Formula & Space group & System & Functional & Lowest optical phonon at the zone centre (negative if imaginary) [cm⁻¹] \\
\hline
ScGaN2 & P3m1 & - & DFT-r2SCAN & 151.3 \\
1T-RhTe2 & P-3m1 & -1.2% biaxial strain in the (0001) plane & DFT-PBEsol & 121.1 \\
LiBaF3 & Pm-3m & - & DFT (LDA) & 153.6 \\
lonsdaleite Ge & - & - & AM05 & 61.28 \\
ordered Ag2Sb0.25As0.75 & #38 & - & MACE-MPA-0 (machine-learned potential) & 41.30 \\
S1 Se1 Sn1 & - & 2D sheet, cell parameters taken from WSSe & DFT-PBEsol & 73.47 \\
Ag1 Bi1 Se1 Te1 & #160 & - & PET-OMat-S+D3(BJ) (machine-learned potential) & 68.04 \\
ordered Ba0.5Sr0.5ZrO3 & #25 & - & DFT-PBE & 38.14 \\
Hf3Nb2 & P3m1 & - & MACE-MPA-0 (machine-learned potential) & -102.1 \\
strontium zirconium lead oxide Sr2ZrPbO6 & #225 & - & MACE-MPA-0 (machine-learned potential) & -189.9 \\
scandium vanadium cobalt hydride ScV2CoH6 & #38 & - & PET-OMat-S (machine-learned potential) & -384.4 \\
potassium cobalt oxide KCoO4 & #88 & - & PET-OMat-S (machine-learned potential) & 12.77 \\
ordered K0.5Li0.5S & #156 & - & DFT-PBEsol & -109.3 \\
B1 N1 & #42 & uniaxial strain ε = -3% along [001] & GFN1-xTB (tight binding) & 621.0 \\
Ti-Ta compound TiTa6 & #148 & - & EAM (force field) & 76.48 \\
Hg3 S2 Se1 & #156 & - & Stillinger-Weber (force field) & 24.63 \\